First-principles data

Q: What does r2SCAN give for the Mn-C pair (Mn on Ir's site and interstitial C) in Ir in Fm-3m (108-site supercell, 2.05 Å apart, sharing 4 host neighbours, C beside 5 Ir)?
A: The shortest C-Ir distance is 2.01 Å.